Mg7H4P6O24 (P-1, no. 2) was studied in r2SCAN shifted to the HSE06 gap, where its optical absorption edge at 1 μm⁻¹ (direct transitions only) equals 8.08 eV, its theoretical energy difference ΔE (absorption onset minus band gap) equals 0.85 eV, its optical absorption edge at 10 μm⁻¹ (direct transitions only) equals 9.10 eV, its direct optical absorption coefficient α at λ = 589 nm equals 0.00 per μm and its η_max of an ideal 0.5 μm thick solar cell (direct transitions only) equals 0.0 %.

Within r2SCAN, Rh2Sc3 (P4/mmm, no. 123) is found to have a λ at the reflectance dip of 400 nm and a reflectance at the local minimum of the reflection spectrum of 31 %.

V4Sc2O9 (P2/c, no. 13) was studied in r2SCAN+U, where its separation of the two highest valence bands in the VBM spin channel equals 0.00 eV.

Within r2SCAN, LaMg2Ir2 (I4/mmm) is found to have an atomic volume of 21 Å3/atom.